Calculated properties

Formula	Symmetry	Theory	Electronic density of states near the Fermi level (within about 0.2 eV) [states/eV per atom]
hexagonal Zr3Ga	P6_3/mmc, hexagonal	LDA	0.878